When AlH(CH3) adsorbed on the Cu-precovered Al-terminated θ-CuAl2(001) surface (21.9 Cu atoms/nm²) (surface cell area 1.46 nm²) is calculated with rev-vdW-DF2 (remark: the surface itself rearranges; a bond is so stretched that an adsorbate may be little more than its pieces; the layer rearranges into a lower form than its reference; an adsorbed state may be short-lived; the layer has a lower arrangement that the search missed; the layer is metastable), the d_min(Al–Cu), adsorbate Al to surface Cu is 2.52 Å, the d_min(H–Cu), adsorbate H to surface Cu is 1.69 Å, the adsorbate Al–C bond length is 1.97 Å and the adsorbate C–H bond length is 1.10 Å.
When the reaction CO* → C* + O* on Mo/N-terminated β-Mo2N(001) is calculated with optB88-vdW//rev-vdW-DF2 (remark: the same calculation in rev-vdW-DF2 missed its lab check), the activation energy from the adsorbed reactant is 1.05 eV and the E_TS relative to the gas-phase reactant is -0.88 eV.
When the band of the bend of OH bonded to Ga (6 modes per cell) on GaAs(110), with one OH on each top Ga and one H on each top As (1.4 nm² cell) is calculated with PBEsol, the intensity-weighted centroid of the harmonic frequencies is 846 cm^-1.
We ran HSE06 on F on C's site in C in Fd-3m (in its lowest form at each charge) and found that its lowest principal elastic dipole moment at charge 0 (positive sign: defect expands the lattice) is 17.4 eV, its middle principal value of the elastic dipole tensor P_ij at q = 0 (positive = expands the crystal) is 17.4 eV and its elastic dipole tensor, max. principal value (q = 0, > 0 for expansion) is 26.1 eV.
When HfO2 (polar orthorhombic Pca2₁) doped with Y on 6.25% of the cation sublattice and charge-balanced by vacancies on 1.56% of O sites (Hf30Y2O63 SQS (one configuration), (111) film, in-plane strain +3% biaxial, single domain, long axis labelled 1, polarization axis labelled 3 with its sense taken from the fluorite parent) is calculated with r2SCAN+rVV10 (remark: not checked against measurements), the piezoelectric tensor component e31 is -3.87 C/m2, the piezoelectric tensor component e32 is -2.46 C/m2, the piezoelectric tensor component e15 is -0.60 C/m2 and the piezoelectric tensor component e24 is 0.63 C/m2.
When an O atom (bonded to 3 In and 1 Zn; 3.36 Å from the defect) at an O vacancy holding one H (charge +1; as H on metal; the missing O was bonded to 1 In and 3 Zn; nearest metals Zn at 1.8 Å, In at 2.1 Å, Zn at 2.4 Å, Zn at 2.4 Å and In at 3.6 Å) in amorphous multicomponent oxide with In, Ga and Zn cations in a mole ratio of 5:1:6 is calculated with LAK on r2SCAN geometries (remark: such values missed their lab check; a learned potential made the glass), the NQCC C_Q for ¹⁷O is 2.57 MHz.
When a free-standing (011) slab of monoclinic (P21/c) ZrO2 with 8 cation layers (adsorbate density 3 H2O/38 Å² on each face) is calculated with PBEsol on r2SCAN+rVV10 geometries (remark: the same calculation in r2SCAN+rVV10 missed its lab check), the surface energy per unit area (mean of both faces, relative to the crystal and free H2O at 0 K) is -0.3 J m⁻² and the mean H2O uptake energy per molecule, relative to the adsorbate-free film (negative if downhill) is -1.377 eV.
When the isolated neutral Li–Zn diatomic system (most stable electronic state found, E = 0 for the dissociated atoms) is calculated with scalar-relativistic ωB97M-V (remark: not checked against measurements), the E_int at R = 0.3 Å is 750.5 eV, the E_int at R = 0.35 Å is 513.2 eV, the E_int at R = 0.4 Å is 366.9 eV, the E_int at R = 0.45 Å is 271.5 eV, the E_int at R = 0.5 Å is 205.5 eV and the E_int at R = 0.6 Å is 121.0 eV.
When F on O's site next to interstitial H in HfZrO4 in Pc (polar orthorhombic phase, Hf and Zr in alternate (001) planes, charge -1, spin 1/2, on the O site with 1 Hf and 2 Zr at a mean 2.11 Å, about C1 symmetry, nucleus: Hf with 7 O at 2.04 to 2.25 Å, 3.45 Å from the atom with the most spin) is calculated with r2SCAN on HSE06 geometries (remark: this charge is never the stable one), the ∫(ρ↑ − ρ↓) dV over the atom's Voronoi cell is 0.006 electrons.
When the band of the Ge-H stretch of GeH bonded to three Ge (2 modes per cell) at the reacting site after the step SiH2Cl2(g) → SiHCl2* + H* (at two bonded surface atoms (bare Ge and bare Ge)) on Ge(110) covered with hydrogen except at the reacting site (cell area 1.4 nm²) is calculated with r2SCAN+rVV10 (remark: not checked against measurements; this method's intensities are noisy on Si and Ge, and weak ones by twofold or more; the product may have lower forms), the per-cell infrared absorption intensity for light polarized normal to the surface is 23 km/mol.
When an Ir-for-Ga substitution (Ir_Ga) in wurtzite gallium nitride (defect charge of +2) is calculated with PBEsol (remark: from a small supercell, whose images affect the defect strongly), the on-site force constant of Ir along the softest direction is 19.4 eV/Å², the Ir self-force constant in the principal direction of intermediate stiffness is 23.2 eV/Å² and the on-site spring constant k_max of iridium in the direction of greatest stiffness is 23.2 eV/Å².
When an O-for-P substitution (O_P) in cubic indium phosphide in F-43m (charge 0, spin 1/2, about Td symmetry, nucleus: In with 4 P at 2.56 to 2.58 Å, 6.38 Å from the atom with the most spin, mean of 12 alike) is calculated with PBEsol on HSE06 geometries (remark: the isotropic part lacks core polarization), the indium-115 isotropic HFC constant is 77.3 MHz and the ¹¹⁵In anisotropic HF coupling A_aniso (A∥ = A_iso + 2A_aniso) is 2.50 MHz.
When the gas-phase dissociation MoCl3(NEt2)⁺ → MoCl2(NEt2)⁺ (rearranged) + Cl is calculated with ωB97M-V//ωB97X-D3(BJ) (remark: not checked against measurements), the ΔE_diss(0 K) is 3.47 eV.
When a S–S defect pair (S_O–S_O) in low quartz (silica) (charge +2, atom: S with 1 S at 2.13 Å and 2 Si at 2.21 to 2.32 Å, part of the defect) is calculated with HSE06 ΔSCF on r2SCAN geometries (remark: such values missed their lab check, which had only other elements; less sure, as charge may have moved towards the hole), the S 2p core-level binding energy shift relative to substitutional S on the O site in charge state 0 is 4.31 eV.
When the reactant complex of the gas-phase oxidative addition Ru(tmm)(CO)2 + CH3OH → RuH(CH3O)(tmm)(CO)2 (singlet; tmm: trimethylenemethane) is calculated with ωB97X-D3(BJ), the O-H bond length (bond that breaks during the reaction) is 0.96 Å, the O-H MBO (bond broken on reaction) is 0.95, the r(Ru–O) for the bond made in the reaction is 2.25 Å, the ruthenium-oxygen bond order from Mayer analysis for the bond that the reaction forms is 0.23, the r(Ru–H) for the bond made in the reaction is 2.66 Å and the ruthenium-hydrogen bond order from Mayer analysis for the bond that the reaction forms is 0.02.
When a C atom (bonded to H, 2 C and Pt) of intact adsorbed Pt(MeCp)Me3 on p(2×2) asymmetric-dimer reconstruction of clean Si(100) (coverage 0.85 × 10¹⁴ cm⁻²) is calculated with r2SCAN ΔSCF on r2SCAN+rVV10 geometries (remark: its lab check passed, but had no case like this; partly dissociated, with a bond stretched by over 18%; at best metastable, as a reacted form is lower; less sure, as electrons probably drifted into a level that the hole pulls down), the C 1s core-electron binding energy (CEBE) from the adsorbate-free substrate's vacuum level on a scale anchored to one measured line is 289.42 eV.